Computed values

BiK₃F₈ (space group C2/c, No. 15) was studied in r2SCAN, where its EFG Vzz (Bi) equals 11.7 ×10²¹ V/m², its ηQ(Bi) equals 0.44, its unsigned quadrupole coupling constant (QCC) of Bi equals 119 MHz and its highest zero-field quadrupole resonance frequency of the Bi nuclei equals 19.6 MHz.
Sr2Au4Al3Sn (space group P-4m2) was studied in r2SCAN, where its V/N equals 22.1 Å3/atom.